Computed values

Task: estimate the r²SCAN result for monoclinic ordered Mg0.25Cd0.75S0.375Se0.625 [Cm, no. 8].
Answer: lattice constant a 28.50 Å, lattice constant b 4.245 Å and lattice constant c 7.354 Å

Q: What does r2SCAN+SOC give for a Pb substitutional on In (next to 2 Sb and 4 Se) in tetragonal In2SbSe [P4/mmm, no. 123] (1/16 substitution)?
A: The density of states within about 0.4 eV of the Fermi level is 0.305 states/eV per atom.